| crystal | space group | case | theory | remark | result |
|---|---|---|---|---|---|
| C6H2B2Cl2Se4 | P-1 | biaxially strained by -2% in the (001) plane | DFT-LDA | - | calculated energy band gap 2.89 eV |
| Te4As3PO2 | Cm | - | r²SCAN+D3(BJ) | - | hole effective mass (harmonic mean over directions) 0.393 m0 |
| AgI3 | R-3m | at 1.5 GPa | SCAN | doubtful: the gap is so narrow that the bands may be crossed or inverted | calculated energy band gap 0.07 eV |
| eta-AuSn4 | Ccce | shear strain of +3.6% between the [001] and [100] directions | revTPSS | - | density of states within about 0.2 eV of the Fermi energy 0.448 states/eV per atom |
| ZrPt3Ge2Si2 | Pm | - | MACE-MPA-0 (machine-learned potential) | - | Voigt–Reuss–Hill shear modulus 37.36 GPa; VRH Young's modulus 101.7 GPa; VRH Poisson's ratio 0.361; aggregate compressional wave velocity VP 4.051 km/s; shear sound speed (polycrystalline) 1.891 km/s; Debye temperature from elastic constants 244.4 K |
| AgCuAl2Se4 | Pmm2 | - | hybrid DFT (HSE06) | - | V/N 23.3 Å³/atom |
| Sc3ZnC | Cmcm | - | hybrid DFT (HSE06) | - | calculated energy band gap 0.00 eV |
| IrCu4Ag4 | I4/mmm | - | HISS | - | density of states within about 0.2 eV of the Fermi energy 0.241 states/eV per atom |
| VAl2Fe | Cmme | - | DFT (r2SCAN) | doubtful: it includes the strain energy of another functional's geometry | ΔHf -0.05 eV/atom |
| RuCoPtPd | Pmmm | - | PBEsol+SOC | - | total magnetic moment per atom 0.61 μB per atom |
| Pr2Fe2O3Se2 | I4/mmm | biaxially strained by -3% in the (001) plane | DFT (r2SCAN) | - | V/N 16.4 Å³/atom |
| AlGaS2 | Cm | at the lattice parameters of AlGaSe2 | mBJ | - | electron effective mass 0.36 m0 |